DFT results

Calculations on H3PO4 (orthophosphoric acid) (P21/c) with r2SCAN+rVV10 yield a K0 of 20 GPa.

With r²SCAN, we obtain for La3(BO3)S3 (P-1) a K0 of 87 GPa.